Computed values

AgPdY2 in P4/mmm, no. 123 (+2% (110) biaxial strain) was studied in HSE06, where its average volume per atom equals 23.4 Å³/atom.
Within PBEsol, Hg5ZnSe4Te2 in P3m1, no. 156 is found to have an E_form of -0.21 eV per atom.
Co2CaGe2 in I4/mmm, no. 139 (using the BaCo2Ge2 cell parameters) was studied in PBEsol (remark: without LO-TO splitting), where its highest phonon wavenumber at q = 0 (without LO–TO splitting) equals 278 cm-1.
Within PBEsol, GaAlTe3 in Cc is found to have an E_form of -0.32 eV per atom.
Within HSE06, Pd4Zn2CdSn in P4/mmm is found to have an E_form of -0.64 eV per atom.
Within MS2, Sn2TiSe6 in P-31m, no. 162 (using the TiSn2S6 cell parameters) is found to have a mean density of states in a window of roughly ±0.2 eV centred on EF of 0.157 states/eV per atom.
Hg2Mg4SeTe5 in P3m1 (+0.8% uniaxial strain along [11-20]) was studied in HSE06, where its calculated E_gap equals 0.68 eV.
Within HSE06, NiPt3Mn4 in P4/mmm, no. 123 (using the Mn4Co3Ni cell parameters) is found to have a calculated E_gap of 0.00 eV.
Within LDA, NaMgBO3 in P-1 is found to have an E_form of -2.72 eV per atom.
Sr2SeH2 in I4/mmm, no. 139 (shear strain of +6.75% between the [110] and [001] directions) was studied in PBE0, where its calculated Eg (direct) equals 3.990 eV.
Within r²SCAN+D3(BJ), InScRbCsO4 in P2/m, no. 10 is found to have a lowest q = 0 optical phonon frequency ν_opt (minus sign if imaginary) of 63.60 cm-1, a mean high-frequency relative permittivity of 3.961 and an orientationally averaged refractive index in the long-wavelength limit of 1.990.
AgHS in Aem2, no. 39 (-0.75% (100) biaxial strain) was studied in MVS, where its calculated Eg (direct) equals 2.998 eV.